Calculated properties

4H-SiC, vacancy–N complex (VC–NC), 4H polytype, charge +1, on the C site with 4 Si at 1.89 Å and the C site with 4 Si at 1.88 to 1.90 Å, atom: N with 4 Si at 1.88 to 1.90 Å, part of the defect | r2SCAN ΔSCF (remark: such values missed their lab check) | core-level N 1s binding-energy shift (relative to N on C's site at charge +1): -0.22 eV | initial-state part of the N 1s shift (relative to N on C's site at charge +1): -0.17 eV | final-state (screening) part of the N 1s shift (relative to N on C's site at charge +1): -0.05 eV
Sc:HfO₂ in the antipolar Pbca phase, 6.25 cation% Sc, with compensating V_O on 1.56% of O sites, εxx = εyy = -3% referred to the polar phase's (001) plane, this phase's own lowest-energy orientation, one SQS realization, Hf₃₀Sc₂O₆₃ | r2SCAN+rVV10 (remark: not checked against measurements) | shortest edge of the pseudocubic cell: 4.868 Å | middle edge of the pseudocubic cell: 5.067 Å | longest edge of the pseudocubic cell: 5.262 Å
amorphous In-Ga-Zn oxide (In:Ga:Zn = 2:1:1), O atom (bonded to 4 In at 2.14 to 2.55 Å), defect-free, quenched sample 4 | LAK on r2SCAN geometries (remark: such values missed their lab check; a learned potential made the glass) | quadrupole coupling C_Q of ¹⁷O: 2.54 MHz
reaction SiH₂(OH)-Si(OH)₃ + F⁻ (Si-Si cleavage, aqueous, Si cluster model), microsolvated by 3 extra waters, 1 mol/L etchant, associative route | ωB97M-V/C-PCM//B3LYP-D4 (remark: this method missed its lab check; the vibrations don't confirm a saddle) | Gibbs energy of the first transition state relative to the separated reactants (Si-F forms, 25 °C): 29.8 kJ/mol
VAl₃ (213) surface (I4/mmm), outer planes as cut: Al/V/Al/Al at depths of 0.0/0.4/0.7/1.1 Å, axes: 3.8 × 3.8 × 8.3 Å | r2SCAN+rVV10//rev-vdW-DF2 (remark: not checked against measurements) | surface energy (at mid-range chemical potentials): 2.14 J/m²
bixbyite In2O3 (Ia-3), Mg on In's site, on the 24d site with 6 O neighbours at a mean 2.19 Å | r²SCAN (remark: this charge state isn't settled) | distance from the Mg atom to its nearest neighbour, O (charge +1): 2.05 Å | displacement of the Mg atom from the lattice site (charge +1): 0.22 Å | distance from the Mg atom to its nearest neighbour, O (charge -1): 2.08 Å | displacement of the Mg atom from the lattice site (charge -1): 0.01 Å
free-standing (001) slab of polar orthorhombic (Pca21) HfO₂ with 6 cation layers, polar axis ∥ c, NH₃ coverage of 2 per 26 Å² cell on each face, face signs from as-cut P | r2SCAN on r2SCAN+rVV10 geometries (remark: not checked against measurements; the film left that phase as it relaxed, and what it became depends on the search) | excess energy per surface area (mean of both faces, relative to the crystal and free NH3 at 0 K): 0.529 J/m² | energy relative to the bulk monoclinic (P21/c) phase and free NH3 at 0 K: 205.9 meV per cation
gaseous Al(NEtMe)2, name: bis(ethylmethylamido)aluminium | PBE0-D3(BJ)//ωB97X-D3(BJ) (remark: not checked against measurements) | vertical ionization energy: 7.12 eV | adiabatic ionization energy: 5.65 eV | vertical electron affinity: 0.65 eV | adiabatic electron affinity: 1.11 eV | anion vertical detachment energy: 1.43 eV
C (Fd-3m), interstitial Ti atom (Tiᵢ), charge state q = 0 | HSE06 (partly with r2SCAN force constants) + T-matrix and Boltzmann transport (remark: the same calculation in r2SCAN missed its lab check; rough, as it's largely extrapolated to long waves; from a small supercell, whose images affect the defect strongly) | lattice thermal conductivity at 300 K (1e21 defects/cm³): 189 W/(m K)
unpassivated silicon (100) in the p(2×2) tilted-dimer structure, C atom (in CH3; bonded to 3 H, and to Si of the surface) of reacted AlMeCl2 (split into AlCl2 (on Si) and CH3 (on Si)), adsorption density 0.85 nm⁻² | r2SCAN ΔSCF on r2SCAN+rVV10 geometries (remark: its lab check passed, but had no case like this; other products may be lower) | core-level C 1s binding energy (from the vacuum level of the adsorbate-free surface, calibrated to one measured line): 288.85 eV
gaseous VOCl⁻, quartet, anion of: chlorooxovanadium | ωB97X-D3(BJ) | Hirshfeld charge on the V atom: -0.04 e | Hirshfeld charge on the O atom: -0.53 e | Hirshfeld charge on the Cl atom: -0.43 e | Hirshfeld spin population on the V atom: 3.04 | Hirshfeld spin population on the O atom: -0.09 | Hirshfeld spin population on the Cl atom: 0.04
t-ZrO₂:Y (P42/nmc) with 6.25% Y on the cation sublattice and 1.56% charge-compensating V_O on the O sublattice, εxx = εyy = 0% referred to the polar phase's (001) plane, this phase's own lowest-energy orientation, one SQS realization, Zr₃₀Y₂O₆₃ | PBEsol (remark: the same calculation in r2SCAN+rVV10 missed its lab check) | mean static permittivity (at fixed strain): 49.4 | static permittivity normal to the film (at fixed strain, with its fourfold axis in the film's plane): 64.3 | lowest principal static permittivity (at fixed strain): 21.4 | middle principal static permittivity (at fixed strain): 58.2 | highest principal static permittivity (at fixed strain): 68.6
SiO₂(101) (α-cristobalite, single SiOH: 4.9 nm⁻²), N atom (in C10H26HfN3; bonded to 2 C and Hf; one of 2 alike) of the adsorbed product of the step O-Hf(NEt2)3* → O-Hf(NHEt)(NEt2)2* + CH2=CH2 (earlier: Hf(NEt2)4 binds at O-H and loses NEt2 as HNEt2), adsorption density 0.61 nm⁻² | PBEsol ΔSCF on r2SCAN+rVV10 geometries (remark: its lab check passed, but had no case like this; the product may have lower forms) | core-level N 1s binding energy (from the vacuum level of the adsorbate-free surface, calibrated to one measured line): 402.85 eV
electron-attachment-induced cleavage of vapor-phase AsHBr₂ into neutral AsHBr and the atomic bromine anion | B2GP-PLYP-D3(BJ)//ωB97X-D3(BJ) (remark: not checked against measurements) | thermochemical threshold energy at 0 K: -0.68 eV
wurtzite-type AlN with boron substituted on 16.7% of the cation sites, (0001) film with εxx = εyy = +2% in the film plane, one Al₄₀B₈N₄₈ SQS supercell, all dipoles reversed together via the layered hexagonal structure | PBEsol | spontaneous polarization (half the charge switched along c): 133.0 μC/cm²
interstitially incorporated Ru in amorphous W₃₆Si₁₄N₅₀, seeded in the largest open-volume sites and relaxed, site-averaged | r²SCAN (remark: not checked against measurements; a learned potential made the glass; the glass settled further at some sites) | solution energy (against bulk Ru): 0.86 eV
aqueous half-reaction [Au(OH)(H2O)3]²⁺ + 2 e⁻ ⇌ [Au(OH)(H2O)] + 2 H2O | ωB97M-V/SMD//B3LYP-D4 with 12 explicit outer waters (remark: the method's mean absolute error on like measurements is 0.19 V) | standard reduction potential vs SHE: 1.25 V
regular O atom near the interface of an amorphous Al₂O₃ film on a bixbyite In₂O₃(001) surface, 3.1 Å into the amorphous Al2O3 from interface 2, total charge +1, reaction: O-H → H on another O, sought towards the channel's middle | r²SCAN (remark: one path at one site in one model; may include a change elsewhere in the stack; an end point may not be fully relaxed; the products have a lower arrangement; not checked against measurements) | reverse barrier: 0.66 eV | reaction energy (final less initial state): -0.16 eV
clean Mo(110), reaction CHO2* → H* + CO2 at a full inhibitor layer of HCOOH (bound by HCOOH → CHO2* + ½ H2; 7.2 per nm²), 1.54 nm² supercell | r2SCAN+rVV10 | C-H distance at the transition state (a bond that the reaction breaks): 1.46 Å | O-Mo distance at the transition state (a bond that the reaction breaks, shorter of two): 2.04 Å | O-Mo distance at the transition state (a bond that the reaction breaks, longer of two): 3.22 Å | lower bound on the transition state's imaginary frequency: 644 cm-1 | zero-point correction to the activation barrier: -0.19 eV
Gd,Ce-codoped polar orthorhombic (Pca2_1) Hf₀.₅Zr₀.₅O₂ with Gd on 6.25% and Ce on 3.12% of the cation sites and compensating vacancies on 1.56% of the O sites, σ = 0, Zr₁₅Hf₁₄Gd₂CeO₆₃ SQS (one configuration), homogeneous P reversal through Pbcm, O anions traversing the metal planes | r²SCAN (remark: not checked against measurements) | switching barrier: 149.6 meV per formula unit | energy of the reversed state relative to the start, with the dopants left in place: 19.1 meV per formula unit | spontaneous polarization (half the charge switched along c): 69.0 μC/cm²
reaction Ta(N(CH3)2)2(NH2)* → Ta(N(CH3)2)(NH2)* + N(CH3)2* on N-terminated ε-TaN(10-11) | r2SCAN+rVV10//rev-vdW-DF2 (remark: this method puts whole depositions too far uphill) | reaction energy (each species adsorbed separately): -0.33 eV
Al2O3 on Al0.25Ga0.75N(0001), Ga atom (bonded to 3 N at 2.02 to 2.04 Å and 1 Al at 2.61 Å; 1.5 Å from the defect's centre; 0.7 Å into the Al0.25Ga0.75N from the interface at the Ga face (0001) of Al0.25Ga0.75N) at an O vacancy (charge 0; 0.8 Å into the amorphous Al2O3 from the interface at the Ga face (0001) of Al0.25Ga0.75N) in a stack | r2SCAN ΔSCF on HSE06 geometries (remark: atoms' shifts narrowly missed their lab check; one small model of the interface; the glass has partly ordered) | core-level Ga 2p binding-energy shift (relative to the same atom without the defect): -0.54 eV
amorphous Ga-Zn oxide (Ga:Zn = 1:1), Ga atom (neighbours O at 1.85, 1.86 and 1.87 Å; H at 1.70 Å; nearest metal Ga at 3.06 Å; 1.7 Å from the defect) at an O vacancy holding one H (charge 0; as H on metal; the missing O was bonded to 2 Ga and 1 Zn; nearest metals Ga at 1.8 Å, Ga at 2.0 Å, Zn at 2.4 Å, Ga at 3.6 Å and Ga at 3.7 Å) | LAK on r2SCAN geometries (remark: a learned potential made the glass; this form is never the stable one in HSE06) | net s spin on the atom (in its PAW sphere): 0.018 electrons | net p spin on the atom (in its PAW sphere): 0.026 electrons | net d spin on the atom (in its PAW sphere): 0.004 electrons
HF₂⁻-mediated Ge–Ge scission of Ge(GeH₃)(SiH₃)(OH)-GeH₃ (a cluster representing SiGe) in aqueous medium, adduct-free direct pathway, 1 M etchant, 3 added explicit waters | LC-ωPBE-D3(BJ)/SMD//B3LYP-D4 (remark: this method missed its lab check; no saddle was found, so a constrained structure stands in for it) | Gibbs energy of the first transition state relative to the separated reactants (Ge-F forms and Ge-Ge breaks, 25 °C): 145.9 kJ/mol
delta-NbNi₃, structure optimized with r2SCAN, axes chosen so that b > c > a | HSE06 + Boltzmann transport with a constant mean free path (remark: the same calculation in r2SCAN missed its lab check; so anisotropic that a polycrystal's value can lie far from the mean) | apparent carrier density from the size of the mean Hall coefficient at 295 K: 3.39 ×10²² cm⁻³ | Hall mobility at 295 K per nm of mean free path: 1.33 cm²/(V s)
B3-type GaN with Dy at 16.7% cation-site occupancy, zero stress, one Ga₄₀Dy₈N₄₈ special quasirandom structure (SQS) | r2SCAN+rVV10 (remark: not checked against measurements) | lattice constant a: 4.613 Å
a-InGaZnO (In:Ga:Zn = 5:1:6), In atom (neighbours O at 2.09, 2.24, 2.26, 2.31 and 2.36 Å; nearest metal In at 3.26 Å; 2.0 Å from the defect) with the most spin in its sphere at an O vacancy (charge +1; the missing O was bonded to 2 In and 2 Zn; nearest metals In at 2.0 Å, Zn at 2.0 Å, In at 2.5 Å, Zn at 2.7 Å and Zn at 3.1 Å) | HSE06 on r2SCAN geometries (remark: a learned potential made the glass; it may ionize in a larger cell; this form is never the stable one in HSE06) | net s spin on the atom (in its PAW sphere): 0.116 electrons | net p spin on the atom (in its PAW sphere): 0.045 electrons | net d spin on the atom (in its PAW sphere): 0.004 electrons
InGaZnO4 (P2/m), Sn on In's site next to a vacancy of In, Ga and Zn ordered in rows, charge -1, spin 1/2, on the In site with 6 O at a mean 2.19 Å and the In site with 6 O at a mean 2.19 Å, about C1 symmetry, nucleus: In with 6 O at 2.13 to 2.22 Å, 5.06 Å from the atom with the most spin | HSE06 (remark: the isotropic part lacks core polarization) | principal ¹¹⁵In hyperfine value (smallest in size): -5.59 MHz | principal ¹¹⁵In hyperfine value (middle in size): -6.26 MHz | principal ¹¹⁵In hyperfine value (largest in size): -6.44 MHz
Cl at the Σ5 (310)[001] symmetric tilt grain boundary in fcc Ir, one solute atom per 0.94 nm² | r²SCAN (remark: this method missed its lab check) | segregation energy from a substitutional site in bulk Ir (negative if bound) (most stable site): -2.32 eV
gas-phase dissociation Ni(CO)2(PMe3)⁺ → Ni(CO)(PMe3) + CO⁺ | ωB97M-V//ωB97X-D3(BJ) (remark: not checked against measurements; the double hybrid and the other functionals disagree) | dissociation energy at 0 K: 9.16 eV
β-Si3N4(0001) with 6.0 NH2 and 6.0 NH per nm², band of the rock of NH2 bonded to two Si (one mode per cell) at the reacting site before the step N-MoF5* + N2H4 → N-MoF4(NHNH2)* + HF (earlier: MoF6 binds at N-H and loses F as HF; one surface proton had also moved), 1.5 nm² cell | r2SCAN+rVV10 (remark: such values missed their lab check in r2SCAN+rVV10; less sure, as it couples to atoms that were held) | harmonic wavenumber: 774 cm-1
amorphous Si₃₆N₂₂C₂₈H₅₄ (SiCN:H, [H] = 39 at.%), reaction Si-C + NH3 → Si-NH2 + H-C of one molecule with one Si-C bond, Si–C scission at a site chosen as representative, 1.85 Å bond, target Si bound to 1 H, 1 N and 2 C, leaving-group C to 1 H and 3 Si at 106°, 110° and 116° to the cleaved bond | r2SCAN+rVV10 (remark: the glass is a bond-switching model) | zero-point correction to the energy of the molecule beside the bond before it reacts (relative to the free gas and the empty glass): 0.07 eV | zero-point correction to the reaction energy (from the free gas and the empty glass): 0.10 eV